SCAN gives Be3SiB2 in Pn-3m, #224 a volumetric mass density of 2.51 g/cm^3 and a N(E_F) of 0.05 per eV per atom.

In the lab, LaNbO4 (C2/c) shows a density of 5.906 g/cm³ (monoclinic, powder, X-ray density, XRD unit cell). r²SCAN predicts that fergusonite LaNbO4 has a volumetric mass density of 5.85 g/cm^3, an energy relative to the most stable decomposition products of -84 meV atom⁻¹ and an atomisation energy per atom of 7.05 eV/atom.

r2SCAN+rVV10 predicts that VSbP in Pmma has a volumetric mass density of 5.95 g/cm^3, an energy relative to the most stable decomposition products of 206 meV atom⁻¹, an atomisation energy per atom of 4.17 eV/atom and a N(E_F) of 0.51 per eV per atom.

r²SCAN predicts that YCuMgO3 in R3m has a volumetric mass density of 4.43 g/cm^3 and an atomisation energy per atom of 5.71 eV/atom.

r²SCAN predicts that Ti4As3 in I-43d, #220 has a volumetric mass density of 6.15 g/cm^3, an energy relative to the most stable decomposition products of 39 meV atom⁻¹, an atomisation energy per atom of 4.90 eV/atom and a N(E_F) of 0.84 per eV per atom.

r2SCAN+rVV10 gives ZrNbMoS5 in P1 a volumetric mass density of 4.87 g/cm^3 and an atomisation energy per atom of 5.63 eV/atom.

r²SCAN predicts that In7Ge3 in I-4m2, #119 has a volumetric mass density of 6.02 g/cm^3, an atomisation energy per atom of 2.71 eV/atom and a N(E_F) of 0.48 per eV per atom.

r2SCAN+rVV10 predicts that BiAsS3 in P21, #4 has a volumetric mass density of 4.95 g/cm^3, an energy relative to the most stable decomposition products of 39 meV atom⁻¹ and an atomisation energy per atom of 3.24 eV/atom.

r2SCAN+rVV10 predicts that Mo3PN4 in P-31m has a volumetric mass density of 6.92 g/cm^3, an energy relative to the most stable decomposition products of 73 meV atom⁻¹, an atomisation energy per atom of 5.65 eV/atom and a N(E_F) of 0.10 per eV per atom.

r²SCAN gives NaMoRe2O6 in P-1, #2 (without spin polarization) a volumetric mass density of 8.34 g/cm^3, an atomisation energy per atom of 5.64 eV/atom and a N(E_F) of 0.091 per eV per atom.

r2SCAN+rVV10 predicts that RuVO5 in Pbcm, #57 has a volumetric mass density of 5.35 g/cm^3, an energy relative to the most stable decomposition products of 14 meV atom⁻¹ and an atomisation energy per atom of 5.47 eV/atom.

r²SCAN predicts that SrYPd2Bi3 in Pmm2, #25 has a volumetric mass density of 8.83 g/cm^3, an energy relative to the most stable decomposition products of 30 meV atom⁻¹, an atomisation energy per atom of 3.80 eV/atom and a N(E_F) of 0.39 per eV per atom.

r²SCAN gives CaCdSe2 in P63/mmc, #194 a volumetric mass density of 5.17 g/cm^3, an energy relative to the most stable decomposition products of 181 meV atom⁻¹ and an atomisation energy per atom of 3.42 eV/atom.

r2SCAN+U gives ZrV2O5 in P21/c, #14 a volumetric mass density of 5.25 g/cm^3 and an energy relative to the most stable decomposition products of 27 meV atom⁻¹.

r2SCAN+rVV10 predicts that Ag4Se in P21/c, #14 has a volumetric mass density of 9.24 g/cm^3, an energy relative to the most stable decomposition products of 25 meV atom⁻¹, an atomisation energy per atom of 3.13 eV/atom and a N(E_F) of 0.18 per eV per atom.

r²SCAN predicts that TiTaN3 in C2/m, #12 has a volumetric mass density of 7.40 g/cm^3 and an atomisation energy per atom of 6.84 eV/atom.

r²SCAN predicts that Fe3Ru3Ag in P6/mmm, #191 has a volumetric mass density of 10.12 g/cm^3, an energy relative to the most stable decomposition products of 345 meV atom⁻¹, an atomisation energy per atom of 4.76 eV/atom and a N(E_F) of 0.83 per eV per atom.

r²SCAN predicts that YBeZn4 in P-6m2, #187 has a volumetric mass density of 6.40 g/cm^3, an energy relative to the most stable decomposition products of 46 meV atom⁻¹, an atomisation energy per atom of 2.59 eV/atom and a N(E_F) of 0.29 per eV per atom.

r²SCAN predicts that InAlO in Pm has a volumetric mass density of 5.43 g/cm^3, an energy relative to the most stable decomposition products of 70 meV atom⁻¹, an atomisation energy per atom of 4.71 eV/atom and a N(E_F) of 0.20 per eV per atom.

r²SCAN predicts that Al3C in P21/c, #14 has a volumetric mass density of 2.79 g/cm^3, an energy relative to the most stable decomposition products of 67 meV atom⁻¹, an atomisation energy per atom of 4.66 eV/atom and a N(E_F) of 0.17 per eV per atom.

r²SCAN gives Ta6ReCo6 in R-3m, #166 a volumetric mass density of 14.86 g/cm^3, an energy relative to the most stable decomposition products of 62 meV atom⁻¹, an atomisation energy per atom of 6.61 eV/atom and a N(E_F) of 0.76 per eV per atom.

r2SCAN+U predicts that LaVO3 in Pnma, #62 has a volumetric mass density of 6.50 g/cm^3 and an energy relative to the most stable decomposition products of -62 meV atom⁻¹.

r²SCAN predicts that TiNbNi2 in Pm, #6 has a volumetric mass density of 7.90 g/cm^3, an energy relative to the most stable decomposition products of 33 meV atom⁻¹ and a N(E_F) of 0.84 per eV per atom.

r²SCAN gives NiMn2S4 in Fd-3m, #227 a volumetric mass density of 4.18 g/cm^3, an energy relative to the most stable decomposition products of 3 meV atom⁻¹, an atomisation energy per atom of 4.10 eV/atom and a N(E_F) of 0.36 per eV per atom.